Computed values

[r2SCAN] rhombohedral HgRhF6 [R-3]: Neel temperature = 0.62 K, mean field temperature = 1.4 K, Curie Weiss temperature = -2.0 K
[r2SCAN] Na2PuSe2S [C2/m]: other spins edge below the valence band top = 0.51 eV, other spins edge above the conduction band bottom = 1.47 eV
[r2SCAN] monoclinic Pd8InSi2 [C2/m]: absorption of a small sphere in water (400 to 700 nm) = 22 μm²/μm³, absorption of a small sphere in water (700 to 1350 nm) = 5.3 μm²/μm³
[r2SCAN] tetragonal LaSc4In5 [P4/mmm]: width of hyperbolic range = 0.00 eV, mean interband ε2 from 800 to 2500 nm = 42
[r2SCAN+rVV10] Tl3IrCl6 [P21/c]: mean Bader charge (Tl) = 0.75 e, mean Bader charge (Ir) = 1.06 e, mean Bader charge (Cl) = -0.55 e
[r2SCAN] TaV2Al [P4/mmm]: absorption of a small sphere in water (400 to 700 nm) = 10 μm²/μm³, absorption of a small sphere in water (700 to 1350 nm) = 3.3 μm²/μm³
[r2SCAN + spin-orbit coupling] tetragonal NaTlZn2F6 [P4/mmm]: valence spin splitting = 0.00 meV, valence spin splitting coefficient α = 0.00 eV Å, conduction spin splitting = 0.00 meV, conduction spin splitting coefficient α = 0.00 eV Å
[r2SCAN] rhombohedral YCo3 [R-3m]: states at the Fermi level per eV per atom of its element (Y 4d) = 0.42, states at the Fermi level per eV per atom of its element (Co 3d) = 0.89
[r2SCAN] Y2CoAu [P4/mmm]: reflectance (450 nm) = 41 %, reflectance (550 nm) = 45 %, reflectance (633 nm) = 45 %, reflectance (650 nm) = 45 %
[r2SCAN] monoclinic RaAm(PO4)2 [C2/c]: nearest neighbours (P–O) = 1.53 Å, nearest neighbours (Am–O) = 2.31 Å, nearest neighbours (Ra–O) = 2.86 Å
[r2SCAN shifted to the HSE06 gap] monoclinic BaEu2F8 [C2/m]: onset of direct absorption at 1 per μm = 5.27 eV, theoretical onset above band gap = 0.02 eV, onset of direct absorption at 10 per μm = 6.68 eV, direct absorption at 589 nm = 0.00 per μm, efficiency of an ideal solar cell 0.5 μm thick by direct absorption = 0.0 %
[r2SCAN+rVV10] 2H-MoSeS [P63mc]: hole mass (in the ab plane) = 0.75 m_e, hole mass (along c) = 1.1 m_e
[r2SCAN] monoclinic Pd8InSb2 [Cm]: electrons per atom (filled shells, Pd 4d) = 9.4, band centre from the Fermi level (filled shells, Pd 4d) = -2.85 eV, electrons per atom (filled shells, In 5s) = 1.2, band centre from the Fermi level (filled shells, In 5s) = -6.11 eV, electrons per atom (filled shells, In 5p) = 2.0, band centre from the Fermi level (filled shells, In 5p) = -3.31 eV
[r2SCAN] trigonal Zr3SnCN [P-3m1]: electrons per atom (filled shells, Zr 4d) = 2.8, band centre from the Fermi level (filled shells, Zr 4d) = -3.15 eV, electrons per atom (filled shells, Sn 5s) = 1.4, band centre from the Fermi level (filled shells, Sn 5s) = -7.77 eV, electrons per atom (filled shells, Sn 5p) = 2.7, band centre from the Fermi level (filled shells, Sn 5p) = -3.25 eV
[r2SCAN+rVV10] monoclinic InGeS3 [C2/m]: hole density of states mass = 2.5 m_e, effective density of valence states at 300 K = 1e+20 per cm³, distance to the next valence band = 0.69 eV
[r2SCAN+rVV10] Ba2CuAg3Sb4 [P-4m2]: volume = 26.0 Å³ per atom
[r2SCAN+rVV10] tetragonal SrSbS2F [P4/nmm]: energy above hull = 38 meV/atom, cohesive energy = 4.32 eV/atom, density = 4.49 g/cm³, formation energy with spin-orbit coupling = -1.958 eV/atom
[r2SCAN] trigonal RbPt(PO4)2 [P-3]: magnetic moment = 0.08 μB per atom
[r2SCAN] tetragonal VPd9In2 [P4/mmm]: field gradient Vzz (In) = 1.00 ×10²¹ V/m², field gradient's asymmetry (In) = 0.00, quadrupole coupling size (In) = 18.8 MHz, highest NQR line (In) = 3.13 MHz
[r2SCAN] Ta2V3Si [R-3m] (remark: metallic, and in good metals electrons carry most of the heat): bulk over shear modulus = 2.40, longitudinal sound speed = 5.59 km/s, transverse sound speed = 2.89 km/s, mean sound speed = 3.24 km/s, Debye temperature = 395 K, minimum lattice thermal conductivity = 1.1 W/(m K)
[r2SCAN] monoclinic AgZn2WO6 [P21/c]: energy above hull = 105 meV/atom, cohesive energy = 4.62 eV/atom, density = 7.61 g/cm³, formation energy with spin-orbit coupling = -1.533 eV/atom
[r2SCAN] trigonal Ba3LaHf2O9 [P-3m1]: Curie temperature = 73 K, mean field temperature = 95 K, Curie Weiss temperature = 95 K, magnon bandwidth = 627 meV
[r2SCAN] tetragonal Sc2ZnGa2 [P4/mbm]: mean Bader basin volume (Sc) = 12.4 Å³, mean Bader basin volume (Zn) = 20.9 Å³, mean Bader basin volume (Ga) = 22.9 Å³
[r2SCAN+U+rVV10 shifted to the HSE06 gap] trigonal KTlNiCl6 [P-31c]: refractive index at 589 nm (across c) = 1.90, refractive index at 589 nm (along c) = 1.83
[r2SCAN+rVV10] orthorhombic ordered SnSe0.5S1.5 [Pmn21]: band centre from the valence band top (filled shells, S 3p) = -2.17 eV
[r2SCAN] Sc2ZrFe9 [R-3m]: bulk modulus = 131 GPa
[r2SCAN+rVV10] CsCuCrTe2Se [P21/m]: theoretical band gap = 0.00 eV
[r2SCAN] Ni4Ge3Si [Pm]: interband ε2 (3 eV) = 14, interband ε2 (5 eV) = 13
[r2SCAN] NbRuRhPd [Pmmm]: elastic constant (C11) = 380 GPa, elastic constant (C12) = 214 GPa, elastic constant (C13) = 198 GPa, elastic constant (C22) = 396 GPa, elastic constant (C23) = 173 GPa, elastic constant (C33) = 406 GPa
[r2SCAN] orthorhombic TaMoPt6 [Pmm2]: bulk modulus = 287 GPa
[r2SCAN] tetragonal SrIrPdIn2 [P4/nmm]: volume = 22.9 Å³ per atom
[r2SCAN] rhombohedral Sc8AsP3Se4 [R-3m]: unscreened plasma energy of free electrons = 4.16 eV, least unscreened plasma energy over polarisations = 3.34 eV, lowest plasmon = 1.48 eV, width of clear window above plasmon = 0.00 eV, sunlight absorbed by an opaque piece = 59 %, daylight through a 10 nm film = 54 %